Computed values

1. LiF(100), ligand transfer F* + SiHCl(CH3)2 → Cl* + SiHF(CH3)2, which hands Cl to a top Li atom (originally bonded to 5 F), 1.18 nm² cell: r²SCAN+rVV10 (remark: this method missed its lab check on barriers; the product has a lower form; the saddle covers only part of the step) overall activation energy with desorption included, taken as the largest climb from any state to a later one 1.97 eV
2. amorphous indium zinc oxide with an atomic In:Zn ratio of 1:3, O atom (bonded to 1 In and 3 Zn; 3.28 Å from the defect) (the higher in coupling of 2 such) at an O vacancy with one H 3.7 Å away (charge -1; as H on metal; the missing O was bonded to 4 Zn; the metals nearest to the vacant site are Zn at 1.3 Å, Zn at 1.7 Å, Zn at 1.7 Å, Zn at 2.8 Å and In at 3.3 Å): LAK on r²SCAN geometries (remark: such values missed their lab check; a learned potential made the glass; it may ionize in a larger cell; metals trap two of the electrons, and in HSE06 such forms are almost never as stable as charge +1; includes a lasting rearrangement of the glass) ¹⁷O QCC (C_Q) -2.55 MHz